α-Al₂O₃, Cd_Al, charge +1, spin 1, about C3 symmetry, nucleus: Al with 6 O at 1.84 to 2.01 Å, 2.01 Å from the atom with the most spin
functional: hybrid DFT (HSE06)
remark: the isotropic part lacks core polarization
isotropic hyperfine parameter a for ²⁷Al: -6.15 MHz
axial part b of the aluminum-27 hyperfine interaction (A∥ = A_iso + 2b): 0.17 MHz

O vacancy close to the SiO₂/Al₀.₂₅Ga₀.₇₅N interface for the two polar orientations of Al₀.₂₅Ga₀.₇₅N, 1.1 Å into the amorphous SiO2 from interface 2, the N face, (000-1), of Al0.25Ga0.75N against SiO2, total charge 0, reaction: Si-Si + H2O → Si-OH + H-Si
functional: DFT (r2SCAN)
remark: one path at one site in one model; the bonds that change differ from those named; an end point may not be fully relaxed; more than one step, with one saddle converged; the path dips below its end; not checked against measurements
backward barrier: 1.60 eV

single Pt adatom on monolayer MoS₂ under 3% of biaxial tension
functional: transition-state theory on r2SCAN+rVV10
remark: this method missed its lab check on barriers
adatom hop rate per path along the easy diffusion direction at 25 °C: 10 s⁻¹
adatom hop rate per path along the easy diffusion direction at 100 °C: 1900 s⁻¹
adatom hop rate per path along the easy diffusion direction at 250 °C: 750000 s⁻¹
adatom hop rate per path along the easy diffusion direction at 400 °C: 2e+07 s⁻¹

α-quartz SiO₂, Mg_Si-Mg_Si pair, charge -1, spin 1/2, about C1 symmetry, nucleus: Mg with 4 O at 1.83 to 2.25 Å, part of the defect, 2.25 Å from the atom with the most spin
functional: PBEsol on HSE06 geometries
²⁵Mg quadrupolar coupling constant C_Q: 17.6 MHz
local spin population from Voronoi analysis: -0.003 electrons

(001) face of fluorinated anatase TiO₂ with terminal F at 4.7 nm⁻² and a HF coverage of 0.8 nm⁻², 1.28 nm² cell
functional: RPBE//r2SCAN+rVV10
remark: a rebuilt layer, which a real surface needn't reach
vacuum level shift relative to the unmodified surface, referenced to the electrostatic potential deep in the slab: -0.16 eV

unpassivated (110) face of rutile-structured SnO₂, ordered monolayer of the carboxylic acid C7H5F9O2 (R-COOH → RCOO* + H*, R = 1H,1H,2H,2H-perfluorohexyl, H* on a surface anion), 3.11 molecules per nm², 2 per cell
functional: BEEF-vdW on rev-vdW-DF2 geometries
remark: this kind of calculation missed its lab check; sensitive to the slab's thickness; such changes were mostly too negative
WF shift vs. uncoated substrate (flat-band vacuum-level step): -0.08 eV

Ge(111), with one H on each top Ge atom, etch step (*Ge)3Ge(OH) + H2O(g) → (*Ge)2Ge(OH)2 + *GeH (H2O breaking the Ge-Ge back bond), 1.25 nm² cell
functional: transition-state theory on rev-vdW-DF2//r2SCAN+rVV10
remark: r2SCAN+rVV10 missed its lab check on barriers
log₁₀ of the barrier-crossing rate (s⁻¹ per free site) from the gas phase at 25 °C and 1 Torr: -25.3
log₁₀ of the barrier-crossing rate (s⁻¹ per free site) from the gas phase at 250 °C and 1 Torr: -13.6
log₁₀ of the barrier-crossing rate (s⁻¹ per free site) from the gas phase at 600 °C and 1 Torr: -7.2
decadic logarithm of the barrier-crossing rate constant in s⁻¹ from the adsorbed state at 25 °C: -20.5
decadic logarithm of the barrier-crossing rate constant in s⁻¹ from the adsorbed state at 250 °C: -6.6
decadic logarithm of the barrier-crossing rate constant in s⁻¹ from the adsorbed state at 600 °C: 0.9

gaseous ZrCl3(hfac)⁺, doublet, cation of: trichloro(hexafluoroacetylacetonato)zirconium
functional: ωB97X-D3(BJ)
shortest centre–ligand Zr–Cl bond distance: 2.270 Å
max. central atom-ligand distance d(Zr-Cl): 2.445 Å
distance between the central Zr atom and a coordinating O atom: 2.043 Å
smallest Cl–Zr–Cl bond angle: 64 deg
maximum Cl-Zr-Cl angle: 114 deg
smallest ∠(Cl–Zr–O): 92 deg

InGaZnO₄ (amorphous, surface OH: 6.9 nm⁻²), band of the Al-O stretch of O bonded to Al and two Zn (one mode per cell) at the reacting site after the step O-AlCl2* + H2O → O-AlCl(OH)* + HCl (earlier: AlCl3 monomer binds at O-H and loses Cl as HCl), 1.2 nm² cell
functional: r2SCAN+rVV10
remark: one small patch, and a learned potential made the glass; noisy force constants; the product may have lower forms
Cartesian interatomic force constant along the bond: 18.4 eV/Å²
band composition (share of the assigned motion): 65 %

HF-induced indium–nitrogen bond cleavage in [In(OH)₃–NH₂]⁻(aq) (a molecular model of InN under basic conditions), 3 further explicit waters, etchant at 1 mol/L, a path on which the metal first binds the new group
functional: ωB97M-V/C-PCM//B3LYP-D4
remark: this method missed its lab check; includes the metal's uptake of water; the metal may hold too few waters
Gibbs free energy of the first transition state (In-F bond formation) relative to the separated reactants at 25 °C: -66.2 kJ/mol
Gibbs free energy of the product complex relative to the separated reactants at 25 °C: -81.9 kJ/mol

atomic Cl adsorbed on Si-terminated CoSi2(111) precovered with 3.6 N(CH3)2 per nm², 1.12 nm² cell
functional: optB88-vdW//rev-vdW-DF2
remark: the same calculation in rev-vdW-DF2 missed its lab check on clean surfaces
adsorption energy, with more negative values meaning stronger binding: -3.31 eV
change in adsorbate binding energy from the clean surface (positive = weakened, negative = strengthened): -0.16 eV

a shorted capacitor of polar (Pca21) Hf0.5Zr0.5O2 (001) between Ti-ended TiN(111) electrodes, 8 cation planes thick, ordered alloy, rock-salt TiN strained to fit the film, abrupt single-domain model, polarization counted from cubic fluorite, with Mo in place of the metal of the electrode's first plane at its top interface, polarized toward the top interface
functional: PBEsol on r2SCAN+rVV10 geometries
remark: not checked against measurements
out-of-plane electric field E_z inside the film (negative if antiparallel to P): 5.1 MV/cm

orthorhombic HfO₂ (hafnium oxide) in No. 29, Sr_Hf-Y_Hf pair, in its lowest form at each charge
functional: DD-r2SCAN
remark: the pair may not be bound; not checked against measurements
lowest principal elastic dipole moment at charge -3 and E_F = E_v (positive sign: defect expands the lattice): 25.6 eV
elastic dipole P_mid (intermediate eigenvalue, positive for outward expansion of the crystal), charge -3, E_F = VBM: 34.2 eV
elastic dipole tensor, max. principal value (q = -3, E_F at VBM, > 0 for expansion): 45.3 eV

zincblende GaAs, S_As-V_Ga pair, net spin 2 μB at charge 0 and 1 μB at charge -1
functional: HISS
remark: the spin is unsure; such values missed their lab check
relaxation energy in charge state 0, from the equilibrium geometry of charge state -1: 0.24 eV
S (q = 0, from the q = -1 geometry): 19
ħω_eff, charge state q = 0, along the 0/-1 configuration coordinate: 12 meV
relaxation energy in charge state -1, from the equilibrium geometry of charge state 0: 0.35 eV
S (q = -1, from the q = 0 geometry): 25
ħω_eff, charge state q = -1, along the 0/-1 configuration coordinate: 13 meV

elementary step HCOOH* → COOH* + H* on CO-covered Mo(321) with 9.0 preadsorbed CO per nm², 1.11 nm² cell
functional: optB88-vdW//rev-vdW-DF2
remark: the same calculation in rev-vdW-DF2 missed its lab check on clean surfaces' barriers; the layer has a lower arrangement that the search missed; the layer rearranges into a higher form than its reference, and a lower one may exist; the search may have missed a lower arrangement of the layer; any barrier to entering the layer is left out
transition-state level on the energy profile, with the gas-phase reactant as zero: -0.70 eV

amorphous multicomponent oxide with In, Ga and Zn cations in a mole ratio of 2:1:2, O atom (bonded to 2 In and 1 Zn; 3.97 Å from the defect) at interstitial H (charge +1; as a hydroxyl; nearest metals Ga at 2.4 Å, Zn at 2.4 Å, Ga at 2.9 Å, Zn at 3.0 Å and In at 3.3 Å)
functional: LAK on r2SCAN geometries
remark: such values missed their lab check; a learned potential made the glass
nuclear quadrupole coupling constant C_Q of ¹⁷O: 4.67 MHz

antiparallel bilayer of CdI2-type ZnCl2 in AbC CbA stacking, sites lettered from the bottom, anions in capitals
functional: HSE06-D3(BJ) on r2SCAN+rVV10 geometries
remark: not checked against measurements; sensitive to the layer spacing, which this method didn't relax
ΔE vs. AbC AcB stacking: 50.81 meV per unit cell

adsorbate-free Pd(111), C atom (bonded to 3 F and C; one of 2 alike) of intact adsorbed hexafluoroacetylacetone (enol), coverage 0.95 per nm²
functional: r2SCAN on r2SCAN+rVV10 geometries
ground-state Bader charge of C: 1.85 e
Bader charge of C with the core hole (hole charge included): 0.85 e
number of electrons gained by the adsorbate on core-hole formation from Bader analysis, which overestimates the charge transfer: 0.66
CLS_max − CLS_min for C 1s over like atoms (initial state): 0.32 eV

TiSi₂O₆ in the amorphous state, one NO molecule, at one cell's bottleneck, in a ring of 7 Si and 7 O atoms, centred 1.76 Å from the nearest atom of the undisturbed glass, closest contact N to O 2.48 Å, at the transition state
functional: r2SCAN+rVV10
remark: a learned potential made the glass; the search can miss sites where the gas takes an electron or reacts
harmonic vibrational frequency of the guest's highest mode with the glass atoms frozen: 1930 cm^-1
2nd highest harmonic eigenfrequency of the guest with the glass immobilised: 260 cm^-1
3rd highest harmonic frequency of the guest (host atoms fixed): 240 cm^-1
4th largest harmonic wavenumber of the guest species with the host immobilized: 220 cm^-1
5th largest harmonic wavenumber of the guest species with the host immobilized: 190 cm^-1

alpha-quartz GeO2 in P3121, Y on Ge's site, charge +2, spin 3/2, about C1 symmetry, nucleus: O with 1 Ge at 1.71 Å and 1 Y at 1.98 Å, 2.96 Å from the atom with the most spin
functional: r2SCAN on HSE06 geometries
remark: a lower, rearranged state exists; a state with opposed spins is lower; the ground state is unsure
electric quadrupole interaction constant eQV_zz/h of O-17: -4.43 MHz
local spin population from Voronoi analysis: 0.087 electrons

dissociation of adsorbed RuCl₄ into RuCl₃* and Cl* on Al-terminated RuAl(100) bearing 2.8 CH₃CH(CH₂)CH₃ per nm², 1.07 nm² cell
functional: optB88-vdW//rev-vdW-DF2
remark: the same calculation in rev-vdW-DF2 missed its lab check on clean surfaces' barriers
transition-state level on the energy profile, with the gas-phase reactant as zero: -5.33 eV
transition-state energy relative to that on the clean surface, both referenced to the gas phase: 1.13 eV

HCO adsorbed on F-precovered Ir(211) with 12.8 F atoms per nm², 1.09 nm² cell
functional: rev-vdW-DF2
remark: the layer rearranges into a higher form than its reference, and a lower one may exist
closest C(ads)–Ir(surf) contact: 1.97 Å
closest O(ads)–Ir(surf) contact: 2.14 Å
length of the C–H bond in the adsorbed state: 1.11 Å
length of the C–O bond in the adsorbed state: 1.24 Å

Be-doped GaAlAs₂ (P-4m2, 1.4×10²¹ cm⁻³, 12.5% of Al sites substituted), ordered alloy, periodic array of neutral dopants, at the undoped r2SCAN lattice, no spin-orbit coupling
functional: DFT (r2SCAN)
remark: not checked against measurements
number of delocalised holes introduced per dopant: 1

gaseous Nb(CH3N(CH3)NH)((CH3)3CN)(N(CH3)2)2
functional: ωB97X-D3(BJ)
electric dipole magnitude: 2.57 D

adsorbate-free W(110), C atom (in C5H13O2Si; bonded to 3 H and C) of reacted Si(nPr)(OMe)3 (split into C5H13O2Si (on W) and CH3O (on W)), coverage 0.67 per nm²
functional: r2SCAN ΔSCF on r2SCAN+rVV10 geometries
remark: not checked against measurements; other products may be lower; the hole is probably overscreened in this small cell; a charge-transfer final state, so the main line may lie higher
core-level C 1s binding-energy shift (relative to C bonded to 3 H and C in gaseous Si(nPr)(OMe)3, after adding the adsorbate-free surface's work function): -0.13 eV
final-state (screening) part of the C 1s shift (relative to C bonded to 3 H and C in gaseous Si(nPr)(OMe)3, after adding the adsorbate-free surface's work function): -1.08 eV

solid FeTi2(OiPr)9Cl, molecular crystal, space group P-1, 2 formula units per primitive cell, an ordered model of a disordered crystal
functional: r2SCAN-D4//rev-vdW-DF2
remark: the same calculation in rev-vdW-DF2 missed its lab check on differences between like compounds
static sublimation energy without vibrational contributions: 148.5 kJ/mol
ΔH_sub(298 K) estimated as ΔE_static − 2RT: 143.5 kJ/mol
ΔE_disp (D4 part of the static sublimation energy): 104.6 kJ/mol

hexagonal Au-Sn compound AuSn in No. 194, NiAs-type structure, in shear on (10-10) along [-12-10], other stresses relaxed
functional: RPBE
shear stress (true) at 1.4% applied shear strain: 0.18 GPa
shear stress (true) at 3.5% applied shear strain: 0.41 GPa
shear stress (true) at 7% applied shear strain: 0.74 GPa
shear stress (true) at 10.5% applied shear strain: 1.09 GPa
shear stress (true) at 14% applied shear strain: 1.43 GPa
shear stress (true) at 17.5% applied shear strain: 1.73 GPa

amorphous multicomponent oxide with In, Ga and Zn cations in a mole ratio of 4:1:1, O atom (of a hydroxyl; neighbours In at 2.28 Å (which has 6 O), In at 2.41 Å (6 O), In at 2.48 Å (6 O); H at 0.965 Å; 0.97 Å from the defect) at interstitial H (charge +1; as a hydroxyl; nearest metals In at 2.7 Å, Zn at 2.7 Å, Zn at 2.8 Å, In at 2.8 Å and In at 2.9 Å)
functional: LAK ΔSCF on r2SCAN geometries
remark: a learned potential made the glass; without the cell's charged background, about 0.2 eV higher per unit of positive charge
O 1s XPS binding energy shift vs. the mean over O atoms in the defect-free film: 1.81 eV

vacuum-separated Hf₀.₅Zr₀.₅O₂ (001) slab containing 6 cation planes and constructed from the non-centrosymmetric orthorhombic structure (space group Pca2_1), polar axis c, Hf and Zr in alternate planes, 1×2 cell, with 2 × (OH⁻ added on the positive face and H⁺ added on the negative face), doped with 1 Ca for Hf and 1 O vacancy per 53 Å² cell, dopants in the middle layers
functional: LDA on r2SCAN+rVV10 geometries
remark: not checked against measurements; includes a rearrangement of a face; sensitive to the arrangement of H; its sign can depend on which middle layer the dopants took
vacuum-level offset of the doped film minus that of the undoped film (positively polarized surface relative to negatively polarized surface): -0.41 eV

TiB2 in P6/mmm, Os on Ti's site
functional: RPBE on r2SCAN geometries
remark: not checked against measurements; may not be converged with the cell's size
solution energy of Os relative to bulk Os and bulk Ti: 4.30 eV

Mo3Al in Pm-3n, Zn on Mo's site
functional: optB86b-vdW on r2SCAN geometries
remark: not checked against measurements
solution energy of Zn relative to bulk Zn and bulk Mo: 1.62 eV

the reaction CH3NC(CH3)(O)NCH3* → CH3NC(CH3)O* + CH3N* on Cu(111)
functional: rev-vdW-DF2
transition-state C–N bond length for the bond being broken: 2.00 Å
rigid-slab imaginary frequency at the first-order saddle point, given as a positive number: 418 cm^-1
net Bader charge of the adsorbate at the transition state: -1.19 e
zero-point energy contribution to the forward activation barrier: -0.06 eV